Computed values

Task: estimate the AM05 result for orthorhombic HfZrPd₃Ag [Imm2, No. 44].
Answer: ΔEf -0.66 eV/atom